Simulation summary

1. monoclinic KScGeSe3 (#11): r²SCAN+rVV10 electron m* (∥ b) 0.16 mₑ, effective electron mass at 11° to the a direction 1.3 mₑ, electron effective mass in a direction tilted 11 degrees from the perpendicular to the ab plane 6.1 mₑ
2. tetragonal Rb2CuCl2F4 (#139): r2SCAN me* in the ab plane 22 mₑ, c-axis electron effective mass 0.31 mₑ
3. triclinic Mn5(SO4)(OH)8 (#2): r²SCAN+U electron effective mass at 16° from [101] 0.50 mₑ, electron effective mass perpendicular to that direction 0.47 mₑ
4. NaBiSe2 (R-3m): r²SCAN+rVV10 me* in the ab plane 0.15 mₑ, c-axis electron effective mass 1.2 mₑ
5. PbSnBr4 (C2/m): r²SCAN+rVV10 electron m* (∥ b) 0.32 mₑ, c-axis electron effective mass 0.33 mₑ, effective electron mass along a* 1.3 mₑ
6. trigonal CsScVBr6 (#149): r²SCAN+U+rVV10 me* in the ab plane 15 mₑ, c-axis electron effective mass 33 mₑ
7. monoclinic CrTiF5 (#12): r²SCAN+U c-axis electron effective mass 3.6 mₑ, electron m* (∥ b) 16 mₑ
8. GaNpSn2Br8 (P2/m): r²SCAN+rVV10 electron m* (∥ b) 26 mₑ, electron effective mass at 8° from [10−1] 35 mₑ, electron effective mass at 10° from [101] 44 mₑ
9. monoclinic Na5PaS5 (#12): r2SCAN electron m* (∥ b) 9.3 mₑ
10. C26H32N2 (P-1): r²SCAN+rVV10 electron effective mass at 6° from [101] 0.99 mₑ, electron effective mass at 18° from [10−1] 5.3 mₑ
11. monoclinic Ba3Ti2VO9 (#12): r²SCAN+U effective mass of electrons in the [101] direction 0.65 mₑ, electron effective mass at 20° from [10−1] 1.4 mₑ, electron m* (∥ b) 1.4 mₑ
12. orthorhombic K2SiO3 (#64): r2SCAN electron m* (∥ b) 0.45 mₑ, c-axis electron effective mass 0.48 mₑ, electron effective mass along the a axis 0.49 mₑ
13. orthorhombic Gd2TiO5: r2SCAN electron m* (∥ b) 1.5 mₑ, c-axis electron effective mass 2.0 mₑ
14. orthorhombic Ag3NbS4 (#31): r2SCAN c-axis electron effective mass 1.2 mₑ, electron m* (∥ b) 1.9 mₑ, electron effective mass along the a axis 4.2 mₑ
15. orthorhombic La2BiF11 (#72): r2SCAN c-axis electron effective mass 1.0 mₑ, electron m* (∥ b) 1.2 mₑ, electron effective mass along the a axis 1.7 mₑ
16. trigonal YCdInCl6 (#163): r²SCAN+rVV10 me* in the ab plane 0.64 mₑ, c-axis electron effective mass 1.3 mₑ
17. rhombohedral Sr2Mg(BO3)2 (#166): r2SCAN me* in the ab plane 0.71 mₑ, c-axis electron effective mass 0.35 mₑ
18. monoclinic Bi2MnScO6 (#15): r²SCAN+U electron effective mass at 3° from the c axis 4.0 mₑ, electron m* (∥ b) 12 mₑ, electron effective mass at 3° from the normal to the bc plane 13 mₑ
19. monoclinic UO(AsO4) (#15): r²SCAN+U effective electron mass at 15° to the a direction 2.4 mₑ, electron m* (∥ b) 3.0 mₑ, electron effective mass in a direction tilted 15 degrees from the perpendicular to the ab plane 6.3 mₑ
20. triclinic C26H31N3O6 (#1): r²SCAN+rVV10 electron effective mass at 8° from [110] 7.7 mₑ, electron effective mass at 10° from [1−10] 41 mₑ
21. triclinic C18H24N4O8S2 (#2): r²SCAN+rVV10 effective electron mass along a direction 7° from [010] 20 mₑ
22. monoclinic Yb2O2(SO4) (#15): r2SCAN electron m* (∥ b) 8.9 mₑ, c-axis electron effective mass 9.7 mₑ
23. monoclinic CuGa2(SeO3)4 (#14): r²SCAN+rVV10 electron m* (∥ b) 25 mₑ
24. triclinic Ca13Nb3Si8O36 (#1): r2SCAN electron effective mass along the a axis 49 mₑ